DFT results

compound, space group, case, method, result
WC-type ZrTe, -, "+3% strain along the [1-100] axis, no transverse cell relaxation", AM05, mean Fermi velocity 2.501 10⁵ m/s
As4SeO7, P-1, -, rev-vdW-DF2, density 4.002 g/cm³; mean distance to the nearest neighbour 1.796 Å; lattice constant a 6.835 Å; lattice constant b 7.289 Å; lattice constant c 8.625 Å; mean distance from the As site to its first shell of neighbours 1.805 Å